transition-state theory on r2SCAN+rVV10 (no better than guessing on published processes) predicts that the initial uptake of bis(ethylcyclopentadienyl)ruthenium after the inhibitor benzotriazole (100 Pa; a full layer wherever it stays) on bare Ru(0001) surface versus a methylated amorphous SiO2 surface used to model SiOCH, with 2.8 Si-CH3 and 1.4 OH per nm² (p_precursor = 10 Pa) (remark: this method missed its lab check on sticking probabilities; first steps on ideal surfaces, not a film's selectivity; one patch of a glass that a learned potential made; the limits are for a further step that takes 1 s or no time; the slab may have a lower form; this approach missed its lab check on selectivity; uptake on Ru(0001) may be too high; uptake on SiOCH may be too high) has a lower bound on log10(r_uptake on Ru(0001) / r_uptake on SiOCH) at 150 °C of 18.8 and an upper limit of the log10 uptake-rate ratio Ru(0001)/SiOCH at 150 °C of 22.8.